First-principles data

With r2SCAN, we obtain for the sodium platinum fluoride NaPtF6 (R-3, No. 148) a Pt 5d contribution to N(EF) in states per eV per Pt atom of 1.18 and a F 2p contribution to N(EF) in states per eV per F atom of 0.24.
Calculations on CsCu2ICl2 (P21/m, No. 11) with HSE06 yield a calculated bandgap energy of 3.59 eV.